First-principles data

With DFT-r2SCAN, we obtain for Mg3Pt2Al [Fd-3m] (r2SCAN structure) an average Fermi velocity of 6.38 ×10⁵ m/s.